{"formula": "orthorhombic Ti2Nb", "sg": "Cmcm", "xc": "HSE", "remark": "doubtful: the k-mesh, or the interpolation on it, may be too coarse", "D(E) averaged from about 0.2 eV below to about 0.2 eV above E_F [states/eV per atom]": 0.810}
{"formula": "monoclinic Mg2BrI3", "sg": "Pm", "case": "+3% [010] uniaxial strain, lateral dimensions fixed", "xc": "r2SCAN+D3(BJ)", "calculated lowest direct band-gap energy E_dir [eV]": 4.173}
{"formula": "orthorhombic AlB2P2As", "sg": "Imm2", "case": "ε_biax = -0.5% in the (100) plane", "xc": "DFT-LDA", "calculated lowest direct band-gap energy E_dir [eV]": 0.367}
{"formula": "wurtzite GaN", "sg": "P63mc", "xc": "PET-OMat-S+D3(BJ) (machine-learned potential)", "Tr(κ_L)/3 at room temperature [W m-1 K-1]": 221.8, "lattice thermal conductivity perpendicular to the c axis at room temperature [W m-1 K-1]": 222.9, "κ_L,c(300 K) [W m-1 K-1]": 219.5, "orientation-averaged phonon thermal conductivity at room temperature for isotopically pure material [W m-1 K-1]": 294.2, "lab value": "thermal conductivity = 210 W/(m K) (hexagonal), thermal conductivity = 2 W/(cm K) (single crystal, 1e+18 carriers per cm³, in the basal plane, 298 K, n-type, laser flash), thermal conductivity = 2 W/(cm K) (single crystal, 1e+18 carriers per cm³, along c, 298 K, n-type, laser flash)"}
{"formula": "rhombohedral Ca3Al2Te6", "sg": "R3", "case": "ε_biax = -3% in the (0001) plane, all other strains zero", "xc": "r²SCAN", "lowest q = 0 optical phonon frequency ν_opt (minus sign if imaginary) [cm⁻¹]": -29.68, "one-third of the trace of the high-frequency dielectric tensor": 6.047, "static refractive index n(0) averaged over directions": 2.459}
{"formula": "tetragonal In2SeBr4", "sg": "I4/mmm", "xc": "MACE-MPA-0 (machine-learned potential)", "maximum phonon frequency at Γ (simulation cell) [cm⁻¹]": 163.3}
{"formula": "tetragonal SrPdAuSi2", "sg": "I-4m2", "case": "-1.2% axial strain in the [110] direction", "xc": "HSE", "lowest q = 0 optical phonon frequency ν_opt (minus sign if imaginary) [cm⁻¹]": 62.57}
{"formula": "trigonal SrGaPO", "sg": "P3m1", "xc": "GW (G0W0 from r2SCAN)", "calculated band gap [eV]": 3.0}
{"formula": "TaNbCSe2", "sg": "P3m1", "xc": "BEEF-vdW", "volume per atom [Å3/atom]": 18}
{"formula": "CsKRbIrH6", "sg": "F-43m", "xc": "r2SCAN+D3(BJ)-ATM", "ε_s": 8}
{"formula": "monoclinic Nb3Al5As", "sg": "C2", "xc": "PET-OMat-S (machine-learned potential)", "remark": "without LO-TO splitting", "highest Γ-point phonon frequency [cm⁻¹]": 343}
{"formula": "monoclinic Cd3ZnS3Te", "sg": "Pm", "xc": "GLLB-SC", "conduction-band effective mass [m_0]": 0.15}